| Crystal | Symmetry | Functional | Result |
|---|---|---|---|
| TaW4Mo3 | Pmmm | r2SCAN | occupation n_5d per Ta atom 4.0; occupied Ta 5d band centre relative to EF -2.68 eV; occupation n_5d per W atom 4.9; occupied W 5d band centre relative to EF -2.87 eV; occupation n_4d per Mo atom 5.2; occupied Mo 4d band centre relative to EF -2.97 eV |
| Rb2AgCaBr6 | P4/mmm | r2SCAN+rVV10 | distance between the nearest silver and bromine atoms 2.64 Å; distance between the nearest calcium and bromine atoms 2.75 Å; distance between the nearest rubidium and bromine atoms 3.78 Å |